[GGA-PBEsol] Ta2NbN3 (P-62m): density of states at the Fermi level = 0.124 states/eV per atom